Formula	Space group	System	Method	Result
PtNiAl2	P4/mmm	-	DFT (PBEsol)	lattice constant a 2.971 Å; cell parameter along the c axis 5.907 Å; volumetric mass density 9.803 g/cc; average nearest-neighbor distance 2.537 Å; distance from nickel to the closest atom in its first coordination shell 2.504 Å; maximum distance from Ni to its first-shell neighbors 2.504 Å
AgCuCd	Imma	-0.75% uniaxial strain along [001]	DFT (PBEsol)	lattice constant a 4.975 Å; lattice constant b 5.544 Å; cell parameter along the c axis 7.139 Å; volumetric mass density 9.575 g/cc; average nearest-neighbor distance 2.657 Å; distance from silver to the closest atom in its first coordination shell 2.579 Å